GFN1-xTB (tight binding) gives AlGa$_2$As$_3$ (Imm2) (uniaxially strained by -0.8% along [010]) a lowest zone-center optical phonon frequency (negative if imaginary) of 60.28 cm-1.